Q: What does LAK on r²SCAN geometries give for an O atom (bonded to 1 In and 3 Zn; 3.17 Å from the defect) at an O vacancy holding one H (charge -1; as H on metal; the missing O was bonded to 1 In and 2 Zn; nearest metals Zn at 1.6 Å, Zn at 1.8 Å, In at 1.8 Å, Zn at 2.8 Å and In at 2.9 Å) in amorphous 1:1:4 indium-gallium-zinc oxide (remark: such values missed their lab check; a learned potential made the glass; metals trap two of the electrons, and in HSE06 such forms are almost never as stable as charge +1)?
A: The electric quadrupole coupling constant C_Q of the O-17 nucleus is -1.55 MHz.

Task: estimate the DFT (r2SCAN) result for an O atom (bonded to 2 In, 1 Ga and 1 Zn; 3.85 Å from the defect) at interstitial H (charge -1; as H on metal; nearest metals Zn at 1.7 Å, Ga at 2.0 Å, In at 2.2 Å, In at 2.3 Å and Zn at 2.9 Å) in amorphous 2:3:1 indium-gallium-zinc oxide (remark: such values missed their lab check; a learned potential made the glass; usually not the lowest form at this charge; the sign means little, as η is near 1).
Answer: electric quadrupole coupling constant C_Q of the O-17 nucleus 1.92 MHz and electric field gradient asymmetry parameter 0.95

Q: What does HSE06 on r²SCAN geometries give for an O atom (bonded to 3 Ga; to 2 Ga without the defect; 3.86 Å from the defect) at interstitial H (charge -1; as a hydroxyl; nearest metals Ga at 2.3 Å, Ga at 2.7 Å, Ga at 2.7 Å, Ga at 2.7 Å and In at 2.8 Å) in amorphous indium-gallium oxide (1:5 In:Ga) (remark: such values missed their lab check; a learned potential made the glass; metals trap two of the electrons, and in HSE06 such forms are almost never as stable as charge +1; includes a lasting rearrangement of the glass)?
A: The electric quadrupole coupling constant C_Q of the O-17 nucleus is 4.93 MHz.

Task: estimate the DFT (r2SCAN) result for an O atom (bonded to 4 In; 2.75 Å from the defect) at an O vacancy with one H 3.3 Å away (charge -1; as H on metal; the missing O was bonded to 3 In and 1 Zn; the metals nearest to the vacant site are In at 1.7 Å, In at 2.1 Å, In at 2.5 Å, In at 2.7 Å and Zn at 3.7 Å) in amorphous 3:1:2 indium-gallium-zinc oxide (remark: such values missed their lab check; a learned potential made the glass; it may ionize in a larger cell; metals trap two of the electrons, and in HSE06 such forms are almost never as stable as charge +1).
Answer: electric quadrupole coupling constant C_Q of the O-17 nucleus 2.72 MHz and electric field gradient asymmetry parameter 0.62

Task: estimate the LAK on r²SCAN geometries result for an O atom (bonded to 3 In; 3.92 Å from the defect) at an O vacancy with one H 3.2 Å away (charge -1; as H on metal; the missing O was bonded to 4 In; the metals nearest to the vacant site are In at 1.8 Å, In at 1.8 Å, In at 2.4 Å, In at 3.8 Å and In at 3.8 Å) in amorphous indium-gallium oxide (3:1 In:Ga) (remark: such values missed their lab check; a learned potential made the glass; metals trap two of the electrons, and in HSE06 such forms are almost never as stable as charge +1).
Answer: electric quadrupole coupling constant C_Q of the O-17 nucleus 2.78 MHz

Q: What does LAK on r²SCAN geometries give for an O atom (bonded to 3 Ga; 2.84 Å from the defect) at an O vacancy (charge +2; the missing O was bonded to 2 Ga and 1 Zn; nearest metals Ga at 2.1 Å, Ga at 2.5 Å, Zn at 2.6 Å, Ga at 2.9 Å and Ga at 3.3 Å) in amorphous Ga-Zn oxide (Ga:Zn = 5:1) (remark: such values missed their lab check; a learned potential made the glass; includes a lasting rearrangement of the glass)?
A: The electric quadrupole coupling constant C_Q of the O-17 nucleus is 5.85 MHz.

Q: What does DFT (r2SCAN) give for an O atom (bonded to 2 In and 1 Zn; 3.20 Å from the defect) at an O vacancy (charge +2; the missing O was bonded to 4 Zn; nearest metals Zn at 1.8 Å, Zn at 1.9 Å, Zn at 2.0 Å, Zn at 2.1 Å and Zn at 3.0 Å) in amorphous indium-zinc oxide (1:3 In:Zn) (remark: such values missed their lab check; a learned potential made the glass)?
A: The electric quadrupole coupling constant C_Q of the O-17 nucleus is 5.14 MHz and the electric field gradient asymmetry parameter is 0.58.

Q: What does LAK on r²SCAN geometries give for an O atom (bonded to 3 In and 1 Zn; 2.66 Å from the defect) at an O vacancy holding one H (charge +1; as H on metal; the missing O was bonded to 4 In; nearest metals In at 1.9 Å, In at 2.1 Å, In at 2.4 Å, In at 2.6 Å and In at 3.3 Å) in amorphous indium-zinc oxide (2:1 In:Zn) (remark: such values missed their lab check; a learned potential made the glass; the sign means little, as η is near 1)?
A: The electric quadrupole coupling constant C_Q of the O-17 nucleus is -2.28 MHz.